Computed values

compound; symmetry; case; method; remark; result
Hf2Pt6C; Fm-3m; cell parameters taken from Hf2Rh6C; PBEsol+SOC; -; density of states within about 0.2 eV of the Fermi level 0.706 states/eV per atom
CaFe2BiO6; R3; spin-restricted; r2SCAN; -; volume 10.5 Å³/atom
Sc2Hf2CoIrCu2; P-4m2; biaxially strained by +1.5% in the (100) plane; PET-OMat-S (machine-learned potential); -; "energy relative to the unstrained cell 4.650 meV/atom; mean in-plane stress, positive in tension 2.903 GPa"
CoPt3; P4/nmm; -; EAM (force field); -; "shear modulus (Hill average) 63.17 GPa; Young's modulus (Hill average) 174.4 GPa; elastic constant C11 361.2 GPa; elastic constant C12 203.1 GPa; elastic constant C13 218.6 GPa; elastic constant C33 246.8 GPa"
RaCaScPO6; F-43m; -; PBEsol; -; static permittivity 71.8
CaCdTi4O8; Amm2; -; MACE-MPA-0 (machine-learned potential); without LO-TO splitting; top optical phonon 619 cm-1
MgFe2O3; Immm; -; r2SCAN; -; "density of states within about 0.4 eV of the Fermi level 0.396 states/eV per atom; spin polarisation near the Fermi level -100 %; largest spin moment on one atom 3.656 μB"
Ba3As2P; P-62m; -; PBEsol+D3; doubtful: it includes the strain energy of another functional's geometry; energy of formation -1.05 eV/atom
Zn2AgS4; Fd-3m; cell parameters taken from Co2AgS4; TM; -; density of states within about 0.4 eV of the Fermi level 0.684 states/eV per atom
NbRuCoGa; F-43m; on the lattice of NbRuCoAl; PBEsol+DMFT; -; "largest lasting moment of a d shell in the paramagnet 0.662 μB; largest instantaneous moment of a d shell 1.669 μB; mass enhancement of the quasiparticles 1.908"
CuNiAgIn; Pmm2; -; PBEsol; -; energy of formation -0.01 eV/atom
PbBeZn2Se4; P3m1; -; HSE06; -; "lattice constant a 3.961 Å; lattice constant c 14.47 Å; density 5.597 g/cm³; mean distance to the nearest neighbour 2.435 Å"
Si2CN4; Aea2; +1% axial strain in the [010] direction; r2SCAN; -; "energy relative to the unstrained cell 1.612 meV/atom; uniaxial stress, positive in tension 3.936 GPa"
BeCu2SnSe4; Ama2; -; HSE06; doubtful: it includes the strain energy of another functional's geometry; energy of formation -0.44 eV/atom
Ag3CuS2; I41/a; biaxially strained by -0.8% in the (001) plane; HSE06; doubtful; extinction coefficient at 589 nm 0.137
In2Al3NSb4; R3m; -; r2SCAN; -; "density 4.873 g/cm³; mean distance to the nearest neighbour 2.503 Å; lattice constant a 4.269 Å; lattice constant c 52.56 Å; mean distance from the Al site to its first shell of neighbours 2.508 Å"
BaCa2GaO4F; I4/mcm; biaxially strained by -2% in the (001) plane; r2SCAN; -; "energy relative to the unstrained cell 8.368 meV/atom; mean in-plane stress, positive in tension -4.702 GPa"
GeSe2; P63/mmc; -; LDA; doubtful: it includes the strain energy of another functional's geometry; energy relative to the P41212 structure 181.6 meV/atom
Ti6TaAl5; Cmmm; -; r2SCAN; -; volume 16.3 Å³/atom
ZnFe3S4; P-43m; -; r2SCAN; "not the ground state; doubtful"; bulk modulus 76 GPa
Co4N; Pm-3m; -; GAM; -; volume 10.5 Å³/atom
Sn4BiAs2; P1; -; BEEF-vdW; doubtful: it includes the strain energy of another functional's geometry; energy of formation 0.05 eV/atom
AgAlS2; Pna21; -; HSE06; -; mean electron mass 0.24 m_e
Ti2MnF9; P-3m1; -; HSE12; -; net moment 0.50 μB/atom